First-principles data

Within DFT (r2SCAN), Pr2Pd3P4 (C222) (remark: 4f moments left out) is found to have a net spin moment of 0.0 Bohr magnetons per atom. ZrAl2Ge (I4/mmm) was studied in OFR2, where its net spin moment equals 0.0 Bohr magnetons per atom. Within DFT (r2SCAN), Y3Ni2Zn9 (Immm) is found to have a net spin moment of 0.0 Bohr magnetons per atom. K2BaF4 (I41/amd) was studied in DFT (r2SCAN), where its net spin moment equals 0.0 Bohr magnetons per atom. Within r2SCAN+D4, C6F8 (P21/c) is found to have a net spin moment of 0.0 Bohr magnetons per atom. cubic Laves phase ScCo2 was studied in DFT (r2SCAN), where its net spin moment equals 0.7 Bohr magnetons per atom. Within rev-vdW-DF2, Bi3Se4 (R-3m) is found to have a net spin moment of 0.0 Bohr magnetons per atom. Within DFT (r2SCAN), ZrZn2Sn (P4/mmm) is found to have a net spin moment of 0.0 Bohr magnetons per atom.